{"formula": "rhombohedral ordered PbZr₀.₅Ti₀.₅O₃", "sg": "R3m", "case": "arsenic substitutional on zirconium", "xc": "HSE06", "remark": "this method missed its lab check", "highest thermodynamically stable charge state [e]": 1, "lower limit of the stable charge states [e]": -1}
{"formula": "monoclinic arsenic triselenide", "sg": "C2/m", "case": "nickel interstitial", "xc": "r2SCAN+rVV10 with HSE06 band edges", "remark": "a lower state may be missing; a further charge may be stable; a charge may not be stable; this method missed its lab check", "highest thermodynamically stable charge state [e]": 2}